Simulation summary

CsDyS2 (space group R-3m); optB86b-vdW; formation energy per atom: -1.98 eV/atom
rhombohedral CuGePTe (space group No. 160); r²SCAN+rVV10; formation energy per atom: -0.02 eV/atom